First-principles data

CrMgO₇P₂ (C2, no. 5)
functional: r²SCAN+U
elastic shear modulus: 64 GPa
Young's modulus E: 163 GPa

GaBO₃ (gallium borate) (Cmcm, no. 63)
functional: a fit to the RPA's screening (on r²SCAN's bands)
inverse screening length: 1.51 Å⁻¹

1T-germanium disulfide
functional: HSE06+D3
calculated VBM–CBM gap: 1.47 eV
lab value: GeS2 (phase not stated): band gap = 3.4 eV

Br₄O₆Os₃ (Pmmm, no. 47)
functional: r²SCAN+rVV10
remark: the magnetic order is undecided
magnetization M: 0.07 μB per atom

MnPd₂ (Pnma, no. 62)
functional: r²SCAN+DMFT at 600 K with a fixed double counting
relative change in ρ at one-tenth of the assumed scattering rate: 29 %
DMFT power factor in the paramagnetic state at 600 K: 11.5 μW/(cm K²)
electronic thermal conductivity κe in the paramagnetic state at 600 K from DMFT: 17.0 W/(m·K)

Ge₄Pb₃SnTe₈ (R3m, no. 160)
functional: r2SCAN
clamped-ion dielectric permittivity ε(∞): 31.94

Ba₄CoO₁₂Os₂ (R-3m, no. 166)
functional: r2SCAN
elastic shear modulus: 46 GPa
Young's modulus E: 122 GPa

B₁₆Fe₃Ru (P2/m, no. 10)
functional: r2SCAN
formation energy from the elements: -0.06 eV atom⁻¹

O₁₉Rb₈Ta₆ (I4/m, no. 87)
functional: r2SCAN
formation energy from the elements: -2.76 eV atom⁻¹

As₄Cs₃LiSi₄Te₄ (R3m, no. 160)
functional: HSE06
calculated minimum direct band gap: 2.31 eV
calculated SOC-corrected band gap: 2.06 eV

Al₁₄N₁₅Sc (Cmc2₁, no. 36)
functional: r²SCAN, for one domain at 0 K
magnitude of d33 along [001]: 6.7 pC/N

Ag₃Al₁₀Na₄Si₄ (P4/nmm, no. 129)
functional: r2SCAN
D_calc: 3.31 g/cm^3
energy relative to the most stable decomposition products: 26 meV per atom
atomization energy per atom: 3.29 eV atom⁻¹
electronic DOS g(EF): 0.19 per eV per atom

IrLa₂Si₃ (P6/mmm, no. 191)
functional: r2SCAN
bulk elastic modulus: 104 GPa

MgAl2SiN4 (I-42m)
functional: HSE06
V/N: 10.5 Å3/atom

(210) D03 Ta₃W surface (Fm-3m, no. 225)
functional: r2SCAN
specific surface energy: 3.03 J m⁻²

fluorite-type cobalt disilicide (Fm-3m, no. 225)
functional: r2SCAN
D_calc: 5.10 g/cm^3
energy relative to the most stable decomposition products: -81 meV per atom
atomization energy per atom: 5.08 eV atom⁻¹
electronic DOS g(EF): 0.32 per eV per atom
lab value: density = 4.95 g/cm³ (cubic), cohesive energy = 341.1 kcal/mol (latent heat of sublimation)